Nb2MnH2 (space group P-3); r2SCAN+rVV10; G: 47 GPa; elastic modulus: 127 GPa
tetragonal Cu9Co8Se16 (space group I-42m); GGA-PBEsol; G: 18 GPa; elastic modulus: 49 GPa
tetragonal SrMn2Co2Ga2Ge2 (space group P4mm); r2SCAN meta-GGA; G: 51 GPa; elastic modulus: 124 GPa
CrGeTe3 (space group R-3); r2SCAN+rVV10; G: 19 GPa; elastic modulus: 47 GPa
trigonal Sr3Cu2WO9 (space group P-3m1); r2SCAN+U; G: 89 GPa; elastic modulus: 224 GPa
rhombohedral Bi2PoTe2 (space group R-3m); r2SCAN+D4; G: 17 GPa; elastic modulus: 42 GPa
tetragonal Li2Cu4AuAsCl (space group P4/nmm); r2SCAN meta-GGA; G: 28 GPa; elastic modulus: 72 GPa
tetragonal Li3MnC (space group P4/nmm); r2SCAN meta-GGA; G: 25 GPa; elastic modulus: 65 GPa
tetragonal Nb3TcO10 (space group I4/mmm); r2SCAN meta-GGA; G: 69 GPa; elastic modulus: 182 GPa
Mg4Ti3VN8 (space group R-3m); r2SCAN meta-GGA; G: 156 GPa; elastic modulus: 376 GPa
rhombohedral Th2ScP2ON (space group R3m); r2SCAN meta-GGA; G: 73 GPa; elastic modulus: 184 GPa
Mn2GaGe (space group I4/mmm); r2SCAN meta-GGA; G: 51 GPa; elastic modulus: 129 GPa
orthorhombic Sc2Mn3Co (space group Cmcm); r2SCAN meta-GGA; G: 59 GPa; elastic modulus: 143 GPa
hexagonal Mn2AlC (space group P63/mmc); GGA-PBEsol; G: 103 GPa; elastic modulus: 260 GPa
hexagonal Sc2Be3C3 (space group P63/mmc); r2SCAN meta-GGA; G: 162 GPa; elastic modulus: 371 GPa
AcRhS3 (space group Pnma); r2SCAN+rVV10; G: 47 GPa; elastic modulus: 121 GPa